Simulation summary

| Crystal | Symmetry | Method | ScS–PbS mixing energy (Fm-3m endmembers as reference) [meV/atom] |
|---|---|---|---|
| tetragonal ScPbS2 | P4/mmm | PET-OMAD-S (machine-learned potential) | 251.9 |